With r²SCAN+rVV10, we obtain for the reaction HfCp(NMe2)3 → C11H22HfN3* + H* (by C-H scission; HfCp(NMe2)3 = (cyclopentadienyl)tris(dimethylamido)hafnium) at a full inhibitor layer of aniline (bound by aniline → C6H6N* + ½ H2; 2.7 per nm²) on bare tungsten(110) (1.48 nm² cell) a reacting C-H distance at the transition state of 1.79 Å, a reacting H-W distance at the transition state of 2.22 Å and a reacting C-W distance at the transition state of 3.41 Å.
Calculations on the reaction Ru(EtCp)2 → C14H17Ru* + H* (by C-H scission; Ru(EtCp)2 = bis(ethylcyclopentadienyl)ruthenium) at a full inhibitor layer of acetone (bound by acetone → C3H5O* + ½ H2; 4.4 per nm²), less one molecule per cell, on bare ruthenium(0001) (1.57 nm² cell) with r²SCAN+rVV10 (remark: an unconfirmed saddle; the inhibitors move aside, over an unknown barrier) yield a reacting C-H distance at the transition state of 1.56 Å, a reacting H-Ru distance at the transition state of 1.68 Å and a reacting C-Ru distance at the transition state of 2.16 Å.
With r²SCAN+rVV10, we obtain for the reaction Hf(NMe2)4 → C8H23HfN4* + H* (by C-H scission; Hf(NMe2)4 = tetrakis(dimethylamido)hafnium) at a full inhibitor layer of (dimethylamino)trimethylsilane (bound by SiMe3(NMe2) → SiC5H14N* + ½ H2; 1.9 per nm²) on bare iridium(111) (1.59 nm² cell) a reacting C-H distance at the transition state of 1.64 Å, a reacting H-Ir distance at the transition state of 1.60 Å and a reacting C-Ir distance at the transition state of 2.41 Å.